Calculated properties

| Compound | Space group | System | Functional | Remark | Result |
|---|---|---|---|---|---|
| Nb | Im-3m | free-standing 3.05 nm thick (110) film, 13 atomic layers, 300 K, current along [001] | RPBE on rescaled r²SCAN geometries | not checked against measurements | G<sub>ball</sub>/W (ΔE<sub>F</sub> = -0.2 eV) 72.9 G₀/nm; G<sub>ball</sub>/W (ΔE<sub>F</sub> = -0.1 eV) 72.2 G₀/nm; G<sub>ball</sub>/W (ΔE<sub>F</sub> = +0.1 eV) 62.6 G₀/nm; G<sub>ball</sub>/W (ΔE<sub>F</sub> = +0.2 eV) 57.5 G₀/nm |
| CH<sub>3</sub>NH<sub>2</sub>* → CH<sub>2</sub>NH<sub>2</sub>* + H* on Al/Ir-terminated IrAl(110) | - | - | r²SCAN+rVV10//rev-vdW-DF2 | not checked against measurements | surface reaction energy ΔE, each adsorbate in its own cell -0.19 eV |
| layered hexagonal phase of GaN with an erbium cation fraction of 50%, constrained to stay flat | - | zero stress, one Ga<sub>24</sub>Er<sub>24</sub>N<sub>48</sub> special quasirandom structure (SQS) | HSE06 on r²SCAN+rVV10 geometries | not checked against measurements; 4f levels left out | ΔE<sub>VBM</sub> with respect to the wurtzite phase (aligned at anion sites) 0.69 eV; conduction band edge position relative to the wurtzite conduction band edge, aligned at the anions -0.13 eV |
| iPr-dad adsorbed on Co/Si-terminated CoSi(100) precovered with 15.4 Si per nm² | - | 1.56 nm² cell, iPr-dad: 1,4-diisopropyl-1,4-diazabutadiene | optB88-vdW//rev-vdW-DF2 | the same calculation in rev-vdW-DF2 missed its lab check on clean surfaces; the surface itself rearranges; an adsorbed state may be short-lived; the layer is metastable | adsorption energy ΔE<sub>ads</sub> (exothermic negative) -2.72 eV; ΔΔE_ads vs. clean surface (positive = weaker binding) 0.02 eV |
| wz-Al<sub>0.67</sub>Sc<sub>0.33</sub>N with a cation-site B concentration of 16.7% | - | (0001) layer biaxially strained by +2%, one Al<sub>24</sub>Sc<sub>16</sub>B<sub>8</sub>N<sub>48</sub> quasirandom cell, no configurational averaging | LDA | not checked against measurements | lattice constant a 3.263 angstrom; unit-cell parameter c 4.656 angstrom |
| freestanding ZrO<sub>2</sub> membrane with (001) faces and 6 cation layers, derived from the polar oIII polymorph (Pca2_1) | - | [001] polar axis, NH groups replacing oxygen one for one, 2 per 27 Å² on each face, face polarity from the unrelaxed cut | r²SCAN+rVV10 | not checked against measurements | relative energy of the parent bulk polymorph, referenced to bulk monoclinic P21/c 34.8 meV per cation |
| gaseous HfCl3(OSiH3) | - | name: trichloro(siloxo)hafnium | ωB97X-D3(BJ) | - | zero-point energy correction 0.905 eV |
| InAs | F-43m | full 60° dislocation, Burgers vector 1/2⟨110⟩, line along ⟨110⟩, glide plane (111), core structure: glide set, with a 5/7 ring and a single period, dipole array with cores 21 Å apart | r²SCAN | not checked against measurements | minimum relative change in atomic Voronoi volume at the As core, relative to bulk -6.7 %; most positive relative deviation of an atom's Voronoi cell volume from its bulk value at the As core 8.1 % |
| rs-Ga<sub>0.75</sub>Sc<sub>0.25</sub>N with 8.33 cation% Lu | - | zero stress, one Ga<sub>32</sub>Sc<sub>12</sub>Lu<sub>4</sub>N<sub>48</sub> special quasirandom structure (SQS) | r²SCAN+rVV10 | the same calculation in HSE06 missed its lab check | calculated band-gap energy (counting any defect levels) 1.66 eV |
| Cu | Fm-3m | suspended (110)-oriented film, 0.76 nm in thickness,, slab of 6 atomic layers, ordered Cl adlayer (5.5 atoms/nm²) on the top surface, 300 K, transport along [1-10] | r²SCAN | not checked against measurements | ballistic-limit G/W 8.20 G₀/nm; area-specific ballistic conductance G<sub>bal</sub>/A 0.838 ×10¹⁵ S/m²; (G<sub>bal</sub>/A)/(G<sub>bal</sub>/A)_bulk 0.713; conductivity relative to bulk at the same constant relaxation time 0.550; ballistic conductance normalised by that of the bare film for the same transport direction 0.630 |
| α-Al<sub>2</sub>O<sub>3</sub> | R-3c | C at the Al position paired with N at the O position, charge -1, spin 1/2, about C1 symmetry, nucleus: N with 1 C at 1.38 Å and 3 Al at 1.90 to 2.01 Å, part of the defect, 1.38 Å from the atom with the most spin | HSE06 | this charge is never the stable one | ¹⁴N principal hyperfine coupling constant (smallest in magnitude) -6.10 MHz; principal component of A(¹⁴N) with the second-largest magnitude -6.40 MHz; A(¹⁴N) principal value (largest in magnitude) 11.1 MHz; core spin-polarisation contribution to the ¹⁴N Fermi contact term -4.34 MHz |
| gaseous CF3CH2CH3 | - | name: 1,1,1-trifluoropropane | PBE0-D3(BJ)//ωB97X-D3(BJ) | - | vertical ionisation energy (VIE) 12.56 eV; IE_ad 11.34 eV |
| CH3CHC adsorbed on Al-terminated Al3Ti(110) | - | - | r²SCAN+rVV10//rev-vdW-DF2 | the same calculation in rev-vdW-DF2 missed its lab check | formation energy relative to CH<sub>4</sub>(g) and H<sub>2</sub>(g) 3.25 eV |
| Ti on Se's site in free-standing monolayer 2H-WSe2 | - | - | r²SCAN+rVV10 | - | thermodynamically stable charge state with the Fermi level at mid-gap 0.00 e |
| stack of HfO2/SiO2 on Si(001) (model 2) | - | interface 3, the second interface of SiO2 with HfO2 | HSE06 | one small model of the interface; this method missed its lab check | ΔE<sub>V</sub>, E<sub>V</sub>(a-SiO<sub>2</sub>) − E<sub>V</sub>(a-HfO<sub>2</sub>) -0.84 eV; conduction band offset, E<sub>C</sub>(a-HfO<sub>2</sub>) − E<sub>C</sub>(a-SiO<sub>2</sub>) -1.08 eV |
| amorphous oxide of In and Ga in the atomic ratio 1:2 | - | In atom (neighbours O at 2.12, 2.13, 2.18, 2.21, 2.29 and 2.39 Å; nearest metal Ga at 3.25 Å; 4.34 Å from the defect) at interstitial H (charge 0; as H on metal; nearest metals Ga at 2.1 Å, Ga at 2.5 Å, In at 2.5 Å, Ga at 2.6 Å and Ga at 3.1 Å) | LAK on r²SCAN geometries | a learned potential made the glass; this form is never the stable one in HSE06 | spin-up minus spin-down s-electron count in the atomic PAW sphere 0.001 electrons; l = 1 projected spin population in the atom's PAW augmentation sphere 0.002 electrons; d-projected spin population within the atomic PAW sphere 0.001 electrons |
| Ti<sub>5</sub>Si<sub>3</sub> | P6<sub>3</sub>/mcm | Sn at the Si position | optB86b-vdW on r²SCAN geometries | not checked against measurements | solution energy of Sn relative to bulk Sn and bulk Si 1.45 eV |
| AlN(0001) with three OH and one H<sub>2</sub>O per four surface Al atoms (one adsorbate on each) | - | band of the rock of OH2 bonded to Al (3 modes per cell), 1.0 nm² supercell | PBEsol | not checked against measurements; the slab has an unscreened polarization field; rough, from few k-points | IR intensity per cell summed over both in-plane directions 1000 km/mol |
| the reaction Ru(dmpd)* + O* → Ru(CH3C(CH2)CC(CH2)CH3)* + OH* on Ru(10-11) | - | dmpd: 2,4-dimethylpentadienyl | RPBE//rev-vdW-DF2 | - | activation barrier from reactants adsorbed at infinite separation 1.64 eV |
| Σ17 (410)[001] symmetric tilt grain boundary in rock-salt ZrN | - | - | r²SCAN | not checked against measurements | grain boundary formation energy 2.247 J/m2; excess volume per area, ΔV/A 1.19 angstrom |
| layered hexagonal phase of Al<sub>0.83</sub>Sc<sub>0.17</sub>N with a lutetium cation fraction of 12.5%, constrained to stay flat | - | zero stress, one Al<sub>34</sub>Sc<sub>8</sub>Lu<sub>6</sub>N<sub>48</sub> special quasirandom structure (SQS) | r²SCAN+rVV10 | not checked against measurements | lattice constant a 3.433 angstrom; unit-cell parameter c 4.319 angstrom |
| bare TiN(100) surface | - | reaction [C4H7O]* + Mo(cht)(CO)3 → [C4H7O]Mo(cht)(CO)2* + CO (Mo(cht)(CO)3 = tricarbonyl(cycloheptatriene)molybdenum) at a full inhibitor layer of butanal (bound by butanal → C4H7O* + ½ H2; 5.6 per nm²), less one molecule per cell,, 1.78 nm² surface unit cell | rev-vdW-DF2//r²SCAN+rVV10 | not checked against measurements; the separated products may be too high | ΔE, separated reactants → separated products 1.97 eV |
| Mg:Hf<sub>0.5</sub>Zr<sub>0.5</sub>O<sub>2</sub> in the antipolar Pbca phase, 3.12 cation% Mg, with compensating V_O on 1.56% of O sites | - | on a (001) polar-phase template at -3% epitaxial strain, in its own energetically favored orientation, one Zr<sub>16</sub>Hf<sub>15</sub>MgO<sub>63</sub> quasirandom configuration | HSE06 on r²SCAN+rVV10 geometries | not checked against measurements | highest occupied state relative to that of the polar Pca2_1 film (anion alignment) -0.20 eV; conduction band minimum relative to that of the polar Pca21 film (aligned at the anions) -0.03 eV |
| HfSiO<sub>4</sub> | I4<sub>1</sub>/amd | P at the Si position, charge -2, spin 1/2, about C1 symmetry, nucleus: O with 1 Si at 1.66 Å and 2 Hf at 2.06 to 2.30 Å, 2.88 Å from the atom with the most spin | HSE06 | this charge is never the stable one | smallest-magnitude principal value of the ¹⁷O hyperfine tensor -11.6 MHz; intermediate-magnitude principal value of the ¹⁷O hyperfine tensor -11.8 MHz; oxygen-17 hyperfine interaction tensor eigenvalue farthest from zero -17.7 MHz; A<sub>iso</sub>^core(¹⁷O) 1.22 MHz |